r2SCAN+rVV10 predicts that amorphous Zr53Sr47 oxynitride with 17% N (remark: a learned potential made the glass; this method failed its lab check; its conductivities tend to be low) has an Allen–Feldman κ at 600 K of 0.822 W/(m·K).

r2SCAN+rVV10 gives a-Sn8Sb27Se65 (at.%) (remark: a learned potential made the glass; this method failed its lab check; its conductivities tend to be low) an Allen–Feldman κ at 600 K of 0.174 W/(m·K).